DFT results

Co2InAg3Au4 (space group Amm2)
functional: PBEsol
remark: not the ground state
electronic DOS in a window of about ±0.2 eV centered on the Fermi energy: 0.879 states/eV per atom
spin polarization ratio near the Fermi energy: -63.33 %
maximum atom-resolved spin moment: 1.788 Bohr magnetons

Kr (space group Fm-3m), at 4 GPa
functional: HISS
computed min. direct gap: 9.630 eV
hole effective mass mh* harmonically averaged over directions: 1.129 m_0
observed: Kr (solid, Fm-3m) at ambient pressure: band gap = 11.6 eV (single crystal)

Hf3Mn2Pd (space group P4/mmm), +2% biaxial strain in the (110) plane
functional: optB88-vdW
computed band gap Eg: 0.0 eV

C12H12N2Te2 (space group #2), at 8 GPa
functional: r²SCAN+D3(BJ)
lowest optical phonon frequency at Γ (imaginary shown as negative): 65.31 cm^-1

PbCo6Fe5 (space group #71)
functional: MACE-MPA-0 (machine-learned potential)
volume per atom: 13 Å^3/atom

InAl3Ru2Ag (space group #38), +3.6% biaxial strain in the (001) plane
functional: PBEsol
electronic DOS in a window of about ±0.4 eV centered on the Fermi energy: 0.463 states/eV per atom
strain energy: 22.27 meV per atom
mean in-plane stress σ∥ (positive = tensile): 6.508 GPa

Ag5Sc2 (space group #139)
functional: MACE-MPA-0 (machine-learned potential)
volume per atom: 20 Å^3/atom

PtCo2W (space group #123)
functional: PBEsol
ΔHf: -0.1 eV atom⁻¹